Simulation summary

## N at the Σ11 STGB (boundary plane (113), tilt axis [1-10]) in fcc Ir, at interstitial sites, 1.17 atoms nm⁻² of solute
PBEsol + Landauer transport results
remark: the same calculation in r2SCAN missed its lab check on pure metals' clean boundaries; may not be converged
segregation-induced change in GB specific resistance: 0.037 fΩ m²
resistance-area product: 0.316 fΩ m²
mean electron reflectivity: 39.3 %
specific Landauer conductance (per unit area): 1.245 ×10¹⁵ S/m²

## S at the Σ11 STGB (boundary plane (332), tilt axis [1-10]) in fcc Cu, at interstitial sites, 0.83 atoms nm⁻² of solute
PBEsol + Landauer transport results
remark: the same calculation in r2SCAN missed its lab check on pure metals' clean boundaries; may not be converged
segregation-induced change in GB specific resistance: 0.093 fΩ m²
resistance-area product: 0.275 fΩ m²
mean electron reflectivity: 23.6 %
specific Landauer conductance (per unit area): 0.8571 ×10¹⁵ S/m²

## MnP-type NiSi (110) twin boundary with W in place of Si, GB solute coverage = 2.94 atoms nm⁻²
PBEsol + Landauer transport results
remark: the same calculation in r2SCAN missed its lab check on pure metals' clean boundaries; may not be converged
segregation-induced change in GB specific resistance: 0.73 fΩ m²
resistance-area product: 1.88 fΩ m²
mean electron reflectivity: 53.7 %
specific Landauer conductance (per unit area): 0.2856 ×10¹⁵ S/m²

## Zn replacing Ti at the (011) twin boundary of C54-type TiSi2, 0.88 solute atoms nm⁻², cell setting with a shortest and c longest
r²SCAN + Landauer transport results
remark: this method missed its lab check on pure metals' clean boundaries; may not be converged
segregation-induced change in GB specific resistance: 0.386 fΩ m²
resistance-area product: 1.21 fΩ m²
mean electron reflectivity: 42.6 %
specific Landauer conductance (per unit area): 0.3514 ×10¹⁵ S/m²

## S substituting for Al at the (211) twin boundary in θ-CuAl2, 2.71 solute atoms per nm²
LAK + Landauer transport results
remark: the same calculation in r2SCAN missed its lab check on pure metals' clean boundaries; may include another fault beside the boundary; may not be converged
segregation-induced change in GB specific resistance: 0.3 fΩ m²
resistance-area product: 1.25 fΩ m²
mean electron reflectivity: 53.8 %
specific Landauer conductance (per unit area): 0.4310 ×10¹⁵ S/m²

## Ta at the Σ5 (001) twist grain boundary in bcc Mo, substituting for Mo, 2.01 solute atoms per nm²
r²SCAN + Landauer transport results
remark: this method missed its lab check on pure metals' clean boundaries; may not be converged
segregation-induced change in GB specific resistance: 0.060 fΩ m²
resistance-area product: 1.17 fΩ m²
mean electron reflectivity: 59.2 %
specific Landauer conductance (per unit area): 0.5047 ×10¹⁵ S/m²

## O on an interstitial site of the asymmetric 53° grain boundary (12,-10,-2,3)/(-4,-6,10,13) of hcp Ru, position 153 in the MLIP stability order of 161 sites (most stable = 1), coverage of 0.77 solute atoms per nm²
PBEsol + Landauer transport results
remark: the same calculation in r2SCAN missed its lab check on pure metals' clean boundaries
segregation-induced change in GB specific resistance: 0.054 fΩ m²
resistance-area product: 0.841 fΩ m²
mean R for electrons entering the boundary from the (12 -10 -2 3) grain: 53.5 %
mean R for electrons entering the boundary from the (-4 -6 10 13) grain: 60.5 %
specific Landauer conductance (per unit area): 0.6781 ×10¹⁵ S/m²

## F at the asymmetric 52.2° grain boundary (3 -4 0)/(2 -11 10) (Σ75) in CsCl-type NiAl, lowest arrangement found, 3.25 solute atoms per nm²
r²SCAN + Landauer transport results
remark: this method missed its lab check on pure metals' clean boundaries; the solute changed the boundary's structure; a lower structure may exist; may not be converged
segregation-induced change in GB specific resistance: 0.229 fΩ m²
resistance-area product: 0.951 fΩ m²
1 − T̄ for electrons incident from the (3 -4 0) grain (T̄ = mean transmission probability): 49.3 %
1 − T̄ for electrons incident from the (2 -11 10) grain (T̄ = mean transmission probability): 49.7 %
specific Landauer conductance (per unit area): 0.5204 ×10¹⁵ S/m²

## Co substituting for Sc at the Σ5 (210)[001] symmetric tilt grain boundary in L12 Al3Sc, 2.68 solute atoms per nm²
PBEsol + Landauer transport results
remark: the same calculation in r2SCAN missed its lab check on pure metals' clean boundaries; may not be converged
segregation-induced change in GB specific resistance: 0.92 fΩ m²
resistance-area product: 2.40 fΩ m²
mean electron reflectivity: 58.1 %
specific Landauer conductance (per unit area): 0.2422 ×10¹⁵ S/m²

## interstitial F at the Σ11 (113)[1-10] symmetric tilt grain boundary in fluorite CoSi2, GB solute coverage = 2.13 atoms nm⁻²
LAK + Landauer transport results
remark: the same calculation in r2SCAN missed its lab check on pure metals' clean boundaries; may not be converged
segregation-induced change in GB specific resistance: -0.32 fΩ m²
resistance-area product: 1.74 fΩ m²
mean electron reflectivity: 58.0 %
specific Landauer conductance (per unit area): 0.3339 ×10¹⁵ S/m²

## Ta substituting for Mo at the (112)[1-10] symmetric tilt grain boundary in C11b MoSi2, 2.44 solute atoms per nm²
r²SCAN + Landauer transport results
remark: this method missed its lab check on pure metals' clean boundaries; may not be converged; sensitive to the cell, as the crystal has few channels
segregation-induced change in GB specific resistance: 17.6 fΩ m²
resistance-area product: 32.4 fΩ m²
mean electron reflectivity: 80.8 %
specific Landauer conductance (per unit area): 0.02494 ×10¹⁵ S/m²

## Ag substituting for Al at the Σ3 (112)[1-10] symmetric tilt grain boundary in CsCl-type RuAl, 2.29 solute atoms per nm²
PBEsol + Landauer transport results
remark: the same calculation in r2SCAN missed its lab check on pure metals' clean boundaries; a lower, rearranged form isn't counted; may not be converged
segregation-induced change in GB specific resistance: 0.195 fΩ m²
resistance-area product: 0.817 fΩ m²
mean electron reflectivity: 52.8 %
specific Landauer conductance (per unit area): 0.6459 ×10¹⁵ S/m²

## Ti-doped Σ5 (001) twist grain boundary of fcc Rh, replacing Rh, 2.77 solute atoms per nm²
r²SCAN + Landauer transport results
remark: this method missed its lab check on pure metals' clean boundaries; the solute changed the boundary's structure; may not be converged
segregation-induced change in GB specific resistance: 0.107 fΩ m²
resistance-area product: 0.505 fΩ m²
mean electron reflectivity: 54.6 %
specific Landauer conductance (per unit area): 1.080 ×10¹⁵ S/m²

## F at the Σ5 (310)[001] symmetric tilt grain boundary in bcc W, at interstitial sites, 6.3 atoms nm⁻² of solute
PBEsol with spin–orbit coupling + Landauer transport results
remark: the same calculation in r2SCAN missed its lab check on pure metals' clean boundaries; the solute changed the boundary's structure; may not be converged
segregation-induced change in GB specific resistance: 0.44 fΩ m²
resistance-area product: 1.68 fΩ m²
mean electron reflectivity: 57.5 %
specific Landauer conductance (per unit area): 0.3421 ×10¹⁵ S/m²